Calculated properties

With r2SCAN+rVV10, we obtain for Na7HgIn9Se18 (#149) a formation energy of -0.91 eV per atom.
Calculations on Mn2NiPd5 (Cmmm) with r²SCAN yield a formation energy of -0.32 eV per atom.
Calculations on t-hafnium dioxide with r²SCAN yield a formation energy of -3.75 eV per atom. In experiments on HfO2 (phase not stated), the formation enthalpy is -1136 kJ/mol.
With r²SCAN, we obtain for Hf5C3Bi2 (#139) a formation energy of -0.70 eV per atom.
Calculations on CuNb8Si2S16F6 (P-3m1) with vdW-DF3-opt2 yield a formation energy of -1.57 eV per atom.
Calculations on HfZr3Mn4Si4 (#6) with r²SCAN yield a formation energy of -0.76 eV per atom.
Calculations on Pb21CoV7O32(PO4)6 (#146) with r2SCAN+rVV10 yield a formation energy of -2.02 eV per atom.
Calculations on Li2Hf3Te7 (R3) with r²SCAN yield a formation energy of -1.01 eV per atom.